1. CuAu-I ordered InGaAs2 (space group P-4m2), Sn on In's site next to Zn on Ga's site, an ordered alloy, in its lowest form at each charge: DFT-HSE06 (remark: not checked against measurements) minimum principal component of the elastic dipole tensor for q = 0 (positive = expansive) -0.6 eV, intermediate principal elastic dipole component, charge 0 (sign convention: positive = expansive) 0.4 eV, elastic dipole tensor, max. principal value (q = 0, > 0 for expansion) 0.6 eV
2. periclase (MgO), Zn-on-Mg substitution, net spin moment: 1 μB for charge +1, 0 μB for charge 0: DD-r2SCAN (remark: such values missed their lab check) spectral width of the emission at T = 0 K (e⁻ capture, initial q = +1) 0.66 eV
3. alpha-Al2O3, La-on-Al substitution adjacent to an interstitial H atom, charge 0, spin 1/2, about C1 symmetry, nucleus: O with 4 Al at 1.85 to 1.98 Å and 1 H at 2.08 Å, 2.08 Å from the atom with the most spin: DFT-HSE06 (remark: this charge is never the stable one) principal component of A(¹⁷O) with the smallest absolute value -26.5 MHz, ¹⁷O principal hyperfine coupling constant (middle by magnitude) -26.6 MHz, largest-magnitude principal value of the ¹⁷O hyperfine tensor -51.6 MHz, core correction A1c to the ¹⁷O Fermi-contact hyperfine coupling 6.10 MHz
4. BN (space group #194), layered hexagonal structure, (0001)[2-1-10] shear, other stresses relaxed: r2SCAN+rVV10 gap between the layers (at 12.2% shear strain) 3.293 Å, gap between the layers (at 14% shear strain) 3.300 Å
5. amorphous Ga-Zn oxide (Ga:Zn = 1:2), nearest metal to an H on metal at an O vacancy holding two H (charge 0): LAK on r2SCAN geometries (remark: such values missed their lab check; a learned potential made the glass; some sites include a lasting rearrangement of the glass) mean absolute ⁶⁷Zn NQCC (C_Q) across 7 sites where that atom is Zn 25.7 MHz, smallest absolute ⁶⁷Zn NQCC (C_Q) of 7 sites with Zn in that position 14.0 MHz, maximum magnitude of the ⁶⁷Zn quadrupolar coupling constant C_Q over 7 sites where that atom is Zn 52.6 MHz, variability (1 SD) in the magnitude of the ⁶⁷Zn QCC (C_Q) across 7 Zn-occupied sites 12.9 MHz, absolute ⁷¹Ga C_Q (mean of 7 sites where that metal is Ga) 17.0 MHz, ⁷¹Ga QCC magnitude (C_Q), min. of 7 sites where the metal is Ga 11.6 MHz
6. gaseous SiH3OO, name: silylperoxyl radical: G0W0@ωB97X-D3(BJ)//ωB97X-D3(BJ) (remark: not checked against measurements) IE of occupied level 13, numbered from the top with degenerate levels merged 25.8 eV, IE of occupied level 14, numbered from the top with degenerate levels merged 27.1 eV, IE of occupied level 15, numbered from the top with degenerate levels merged 35.4 eV, IE of occupied level 16, numbered from the top with degenerate levels merged 36.4 eV
7. β-Si3N4(0001) with 6.0 × 10^14 cm⁻² NH2 and 6.0 × 10^14 cm⁻² NH, etch step (*N)SiF3 + HCl(g) + H2O(g) → *NH + H2O(g) + SiClF3(g) (HCl breaking the last Si-N back bond, with H2O as the proton's relay; once the site has reacted with 2 HF; the site also has a dative bond), simulation cell with a 1.50 nm² cross-section parallel to the surface: ωB97M-V//r2SCAN+rVV10 (remark: not checked against measurements; other bonds change too; the reference surface relaxed to a lower form) energy change of reaction, separated reactants to products after desorption 0.06 eV
8. porous carbon-doped oxide (SiCOH) with a methyl-to-silicon ratio of 2:3 (Si27C18O45H54 supercell), reaction Si-CH3 + HBr → Si-Br + CH4 of one molecule with one Si-CH3 bond, a single typical 1.84 Å bond between the attacked Si (bound to 3 O, 1 C) and the leaving C (bound to 3 H, 1 Si, angles to the bond 110°, 111°, 112°): r2SCAN+rVV10 (remark: barely checked against measurements; the glass is a bond-switching model; probably about 0.2 eV too low, to judge by coupled cluster on molecules) TS energy (relative to the isolated molecule and bare glass) 1.44 eV, reaction barrier measured from the molecule's most stable state beside the bond 1.82 eV